According to RPBE//rev-vdW-DF2, the dissociation of adsorbed CH3CH2OH into CH3CHOH* and H* on Ru(0001) carrying 0.6 p-cymene per nm² (1.59 nm² cell, cymene: p-cymene) (remark: any barrier to entering the layer is left out) has a transition-state energy relative to the gas-phase reactant of 0.92 eV.

According to TASK, a Ga-site vacancy close to the SiO2/GaN(1-100) interface (6.3 Å into the GaN from interface 1, site bonded to 4 N) (remark: one site in one model; a metastable level in HSE06; the defect moves or rebonds away from this site; the same calculation in HSE06 missed its lab check) has a +3/+2 trap level above the GaN valence band edge of 0.83 eV.

At the harmonic transition-state theory on rev-vdW-DF2 level, the decomposition of surface-bound HCO to surface-bound CH and O on Si-terminated ZrSi2(021) (c < a < b) (remark: this method missed its lab check on barriers; no saddle was found on the path) shows a log10(kf/s⁻¹) at 200 °C of 7.4, a log10(kf/s⁻¹) at 300 °C of 8.4, a log10(kf/s⁻¹) at 400 °C of 9.1 and a log10 of the reverse rate constant in s⁻¹ at 300 °C, per site at unit coverages of -8.9.

According to rev-vdW-DF2, the reaction Al(CH3)2Cl* → Al(CH3)Cl* + CH3* on Al-terminated RuAl(100) precovered with 2.5 Me-amd per nm² (1.61 nm² cell, Me-amd: N,N'-dimethylacetamidinate) (remark: this method missed its lab check on clean surfaces' barriers; the layer rearranges into a higher form than its reference, and a lower one may exist; the clean surface's cell may differ in width) has a change in transition-state energy from the clean surface, with both energies relative to the gas of 0.36 eV.

At the r2SCAN+rVV10 level, the reaction B-C + CH3OH → B-OCH3 + H-C of one molecule with one B-C bond in amorphous SiBCN with 8% H (modelled as Si28B24N54C8H10) (at one 1.6 Å bond picked as typical, with the attacked B bonded to 2 N and 1 C, and the leaving C to 4 B at angles of 108°, 118° and 119° to the bond, in the product) (remark: the glass is a bond-switching model) shows a Bader charge on B at the site of attack of 2.31 e, a Bader effective charge of the departing C atom of -1.90 e, a Bader charge on the O atom of the molecule of -1.36 e and a partial charge (Bader) on the transferred H of -0.07 e.

At the DFT-r2SCAN level, the gallium nitride GaN (space group F-43m) (shear plane (111), shear direction [1-10], remaining stresses zero) shows a strain perpendicular to the slip plane at a shear strain of 21% of -0.5 %, a strain perpendicular to the slip plane at a shear strain of 24.5% of -0.7 %, a strain perpendicular to the slip plane at a shear strain of 28% of -1.1 %, a strain perpendicular to the slip plane at a shear strain of 31.5% of -1.3 %, a strain perpendicular to the slip plane at a shear strain of 35% of -1.6 % and a strain perpendicular to the slip plane at a shear strain of 36.5% of -1.7 %.

At the PBEsol at r2SCAN's lattice level, a pair made of C on the O site and Mg on the Hf site (C_O–Mg_Hf) in hafnium zirconium oxide HfZrO4 (space group Pc) (polar orthorhombic phase, Hf and Zr in alternate (001) planes, charge -1, at a 3-fold site of O, C1 symmetry, local vibrational mode: the only one, mainly a stretch of O-C) (remark: its lab check passed, but had no case like this) shows a harmonic wavenumber of 1049 cm⁻¹.

According to DFT-r2SCAN, a freestanding nanowire (growth direction [001], diameter 1.51 nm) of nickel silicide NiSi (space group Pnma) (longitudinal transport at 300 K, one 84-atom Ni42Si42 unit per period) (remark: not checked against measurements; partly reconstructed from the ideal cut) has a ballistic electrical conductance for a chemical potential shift of -0.2 eV of 5.01 G₀, a ballistic electrical conductance for a chemical potential shift of -0.1 eV of 4.76 G₀, a ballistic electrical conductance for a chemical potential shift of +0.1 eV of 4.76 G₀ and a ballistic electrical conductance for a chemical potential shift of +0.2 eV of 5.25 G₀.

According to DFT-PBEsol, ZrO2 + 12.5 at.% Y (cation basis), orthorhombic Pbca, antipolar, with 3.12% of O sites empty to balance the dopant charge (film constrained in plane to the (111) net of the polar phase, biaxially strained by 0%, own lowest-energy orientation, alloy modeled by one Zr28Y4O62 SQS) (remark: not checked against measurements) has a shortest lattice parameter of the pseudocubic cell of 5.074 Å, an intermediate pseudo-cubic cell parameter of 5.139 Å and a length of the longest pseudocubic cell edge of 5.242 Å.

According to DFT-r2SCAN, an O atom (bonded to 3 In; 3.89 Å from the defect) at interstitial H (charge -1; as H on metal; nearest metals In at 1.8 Å, In at 2.0 Å, In at 2.1 Å, Ga at 3.2 Å and In at 3.5 Å) in a-In-Ga-O (cation ratio In:Ga = 2:1) (remark: not checked against measurements; a learned potential made the glass; usually not the lowest form at this charge; without the cell's charged background, about 0.2 eV higher per unit of positive charge; with the core hole its sign may differ) has an O 1s binding energy shift in the initial-state approximation, relative to the O mean in the pristine film of 0.06 eV and an initial-state O 1s core-level binding energy shift relative to the same atom in the defect-free structure of 0.04 eV.

At the LAK on r2SCAN geometries level, Si3Ge (P-4m2) with Mg on 6.25% of the Ge sites (7.5×10²⁰ cm⁻³) (ordered alloy, periodic array of neutral dopants, at the undoped r2SCAN lattice, no spin-orbit coupling) (remark: not checked against measurements; its carriers are neither clearly free nor bound; the valence band edge is ill-defined) shows a doping-induced shift of the lowest level of the split valence band edge (minority spin) of -0.466 eV, a lowest Ev sublevel spectral weight (minority spin) of 36 %, a doping-induced shift of the second-lowest level of the split valence band edge (minority spin) of 0.415 eV and a spectral weight of the second-lowest VBM-derived level (minority spin) of 62 %.

At the DFT-r2SCAN level, an O atom (neighbours Ga at 1.85 Å (which has 4 O), In at 2.06 Å (4 O), Zn at 2.06 Å (4 O); 3.37 Å from the defect) at an O vacancy (charge +2; the missing O was bonded to 1 In, 1 Ga and 1 Zn; nearest metals Ga at 2.0 Å, Zn at 2.3 Å, In at 2.8 Å, Ga at 3.1 Å and Zn at 3.1 Å) in a-In–Ga–Zn–O with cation ratio In:Ga:Zn = 1:4:1 (remark: such values missed their lab check; a learned potential made the glass; includes a lasting rearrangement of the glass) shows a nuclear quadrupole coupling constant C_Q of ¹⁷O of 5.89 MHz and a quadrupolar asymmetry of 0.30.